DFT results

r2SCAN+rVV10 gives Bi5InLa2 (space group Cmmm) an absorptive part of the interband relative permittivity at 3 eV of 14 and an absorptive part of the interband relative permittivity at 5 eV of 6.2. r²SCAN predicts that GaHf5S8 (space group C2/m) has a cell volume per atom of 21.2 Å3/atom. r²SCAN gives Au2CaGaSn (space group P4/nmm) a lightness in the CIE L*a*b* color space of 82, a redness (a*) of 1, a CIELAB b* of 7 and a C* value in CIELAB color space of 7. r²SCAN gives CrPt8Cu2 (space group C2/m) a magnetic moment of 0.00 μB per atom. r²SCAN predicts that SrPd3AgAu (space group P-6m2) has an absorptive part of the interband relative permittivity at 3 eV of 9.3 and an absorptive part of the interband relative permittivity at 5 eV of 3.8. r²SCAN gives SrBiO2F (space group P21/m) a shear modulus μ of 20.6 GPa, a modulus of elasticity of 53.3 GPa, a Poisson's ratio of 0.29, a density of 6.10 g/cm3, a modulus of hydrostatic compression of 36.1 GPa and a universal anisotropy factor AU of 2.0. r²SCAN gives Ca3Ga5Si5Sr2 (space group P-6m2) an absorptive part of the interband relative permittivity at 0.5 eV of 35, an absorptive part of the interband relative permittivity at 0.75 eV of 18, an absorptive part of the interband relative permittivity at 1 eV of 10, an absorptive part of the interband relative permittivity at 1.25 eV of 9.6, an absorptive part of the interband relative permittivity at 1.5 eV of 7.0 and an absorptive part of the interband relative permittivity at 2 eV of 7.9. r²SCAN gives AlNb2Zr (space group P4/mmm) a Zr 4d projected DOS at the Fermi level (states/eV per Zr atom) of 1.05, a Nb 4d projected DOS at the Fermi level (states/eV per Nb atom) of 1.10 and an Al 3p projected DOS at the Fermi level (states/eV per Al atom) of 0.37. r²SCAN gives Ba2SrAl2Ge2 (space group Immm) an electric field gradient Vzz at Ge of -1.83 ×10²¹ V/m², an electric field gradient asymmetry η at the germanium nucleus of 0.21, a Ge quadrupolar coupling magnitude of 8.67 MHz and a max. NQR freq. (Ge) of 1.44 MHz. r²SCAN predicts that SmTbN2 (space group R-3m) (remark: 4f levels left out) has a distance to the convex hull of 6 meV/atom and a density of 9.01 g/cm3. r²SCAN gives La2Ir3ZnGe4 (space group P-4m2) an absorptive part of the interband relative permittivity at 3 eV of 9.9 and an absorptive part of the interband relative permittivity at 5 eV of 9.5. r²SCAN predicts that Ca2Cu4MgSi3 (space group P-4m2) has an average volume of calcium atoms by Bader partitioning of 13.4 Å3, an average volume of magnesium atoms by Bader partitioning of 6.4 Å3, an average volume of copper atoms by Bader partitioning of 18.1 Å3 and an average volume of silicon atoms by Bader partitioning of 20.9 Å3.